At the BEEF-vdW level, tetragonal Zr2PdNiCu2Ga2 (P-4m2, no. 115) shows a density of states within about 0.4 eV of the Fermi level of 0.420 states/eV per atom.